- YScNi2Ga2 (P-3m1): r²SCAN unscreened free-electron (Drude) plasma energy 4.45 eV, ħω of the lowest plasmon 14.02 eV, negative of the ratio of the real to the imaginary part of the permittivity at 633 nm 0.51, solar absorptance of an opaque sample 41 %, daylight transmission at 10 nm thickness 38 %, spectral width of the hyperbolic regime 0.00 eV
- cubic Mg2RhPt (Fm-3m): r²SCAN partial DOS of Rh 4d states at EF per eV and Rh atom 0.57, partial DOS of Pt 5d states at EF per eV and Pt atom 0.23
- monoclinic Ti4Nb2Ge3N3 (C2/c): r²SCAN per-atom electron population of the occupied Ti(3d) states 2.8, centroid of the occupied Ti 3d PDOS (EF = 0) -2.86 eV, per-atom electron population of the occupied Nb(4d) states 4.0, centroid of the occupied Nb 4d PDOS (EF = 0) -3.18 eV, per-atom electron population of the occupied Ge(4s) states 1.4, centroid of the occupied Ge 4s PDOS (EF = 0) -9.03 eV
- cubic La4Pd12Pt (Im-3m): r²SCAN C11 165 GPa, C12 108 GPa, C44 24.5 GPa